First-principles data

post-reactive complex for ReCl5 + AlI3 → ReCl4I + AlClI2 (ligand exchange, gas phase), S = 1 by ωB97X-D3(BJ) => Re-Cl bond length (bond that breaks during the reaction) 2.51 Å, Mayer bond order (MBO) of the Re–Cl bond cleaved during the reaction 0.50, Al-I bond length (bond that breaks during the reaction) 5.46 Å, Mayer bond order (MBO) of the Al–I bond cleaved during the reaction 0.00, rhenium–iodine distance for the bond that the reaction forms 2.55 Å, Re-I MBO (bond formed on reaction) 1.30